- Cl at the Σ13 (510)[001] symmetric tilt grain boundary in bcc Mo, one solute atom per 0.76 nm²: RPBE (remark: only its sign in r2SCAN was checked against measurements) Δ(2γ_int) per solute atom in the Rice-Wang model, solute in the as-cleaved position (negative = embrittling) -3.41 eV